At the DFT (LDA) level, a neutral Rh vacancy in Hf2RhAu3 (P4mm) (24-atom cell) shows a density of states within about 0.4 eV of the Fermi level of 0.419 states/eV per atom.
According to GAM, copper incorporated on the tin sublattice (CuSn) in A15 Ta$_3$Sn (substitution level 1/8) has a substitution energy of 2.05 eV.
According to hybrid DFT (HSE06), Sc$_3$PdNi$_2$ (P4/mmm) (remark: doubtful: it includes the strain energy of another functional's geometry) has a formation energy of -0.68 eV/atom.
At the rVV10 level, a nanosheet of ZnTe (R$\bar{3}$m) (1-layer-thick film) shows a cleavage energy of 0.34 J/m2.
At the hybrid DFT (HSE06) level, stannite Cu2HgSiTe4 (I-42m) shows a calculated widest gap near the Fermi level of 0.824 eV and a calculated gap between filled and empty levels of 0.824 eV.
According to DFT (r2SCAN), SrLaCoH$_6$ (110) (F$\bar{4}$3m) (7.7 Å thick) (remark: doubtful) has a net magnetic moment of 0.22 μB/atom.
According to DFT-PBEsol, RaCd$_2$As$_2$ (11$\bar{2}$0) (P$\bar{3}$m1) (4.5 Å thick) has an electron affinity of 3.07 eV.
According to EAM (force field), Ti$_4$TaAl$_5$ (P2/m) (remark: without LO-TO splitting) has a highest zone-center phonon frequency of 276 cm-1.